First-principles data

[r2SCAN meta-GGA] (1 3 0) Ti₄BN₂ surface [No. 63] (remark: on (130), next to B and Ti): dissociative chemisorption energy of H₂ with fragments on neighbouring sites at the r²SCAN level = -2.43 eV
[r2SCAN meta-GGA] Ca₂RhZn₃ [No. 166]: formation energy from the elements = -0.41 eV atom⁻¹
[HSE06 hybrid DFT] Ca₂AlO₃Cl [No. 129]: calculated smallest direct band-gap energy Eg,dir = 6.58 eV
[r²SCAN+rVV10] (1 1 1) spinel Y₂MgSe₄ surface: E_surf = 0.80 J/m²
[r2SCAN meta-GGA] (1 0 0) Fe₂AlO₄ spinel surface [No. 227] (remark: on (100), next to Fe and O): DFT-r2SCAN reaction barrier for H₂ dissociation from the adsorbed molecular precursor = 0.45 eV, activation barrier Ea for dissociative adsorption of H₂(g) calculated with the r2SCAN functional = 0.283 eV, dissociative chemisorption energy of H₂ with fragments on neighbouring sites at the r²SCAN level = 0.20 eV, r2SCAN TS energy for H₂ dissociation relative to the gas-phase molecule and clean surface = 0.28 eV
[HSE06 hybrid DFT] Sr₃WO₆ (tristrontium tungstate) [No. 14]: calculated E_gap = 4.57 eV
[HSE06 hybrid DFT] AgPb₁₆Zr₁₂Ti₃O₄₈ [No. 1]: calculated E_gap = 1.24 eV
[evGW0] As₄Se₃ (tetraarsenic triselenide) [No. 62]: calculated E_gap = 2.60 eV
[HSE06 hybrid DFT] Y2GeS [I41/amd]: calculated E_gap = 0.00 eV
[r2SCAN meta-GGA] YRu2Si2 [I4/mmm]: bulk modulus = 160 GPa
[r²SCAN+rVV10] Y2MgTe4 [Imma]: crystallographic density Dx = 5.30 g/cm³, E_compound − E_competing phases = 46 meV atom⁻¹, atomization energy per atom = 4.37 eV atom⁻¹
[r²SCAN+U] copper(II) molybdate-III: formation energy from the elements = -1.56 eV atom⁻¹; vs observed: formation enthalpy = -225 kcal/mol (298 K)